With r2SCAN+rVV10, we obtain for the reaction MoO2Cl2 → MoO2Cl* + Cl* on clean Ru(10-10) surface (0.92 nm² cell) (remark: not checked against measurements; r2SCAN+rVV10's magnetism here may be an artefact; the path is probably at a poor site) a ΔE_r for forming the adsorbed products from the non-interacting reactants of -4.47 eV.
Calculations on the reaction Ti(NH2)CpCl* → TiCpCl* + NH2* on N/Ti-terminated TiN(100) with optB88-vdW//rev-vdW-DF2 (remark: this method puts whole depositions too far uphill) yield a ΔE_r (each adsorbed species calculated separately) of 1.13 eV.
Calculations on the reaction SiH4* → SiH3* + H* on Si-terminated TiSi(210) (axes b < c < a) with optB88-vdW//rev-vdW-DF2 (remark: not checked against measurements) yield a ΔE_r (each adsorbed species calculated separately) of -0.02 eV.
Calculations on the loss of one O atom from adsorbed CH2CH(CH2)O to the Mo(111) surface, leaving CH2CHCH2* and O* with RPBE//rev-vdW-DF2 (remark: not checked against measurements) yield a ΔE_r (each adsorbed species calculated separately) of -1.07 eV.